[LDA] AgCuLiCsBr4 (C2) (remark: doubtful: it includes the strain energy of another functional's geometry): energy of mixing from CsLiCu2Br4 and CsLiAg2Br4 in the I222 structure = 1.209 meV/atom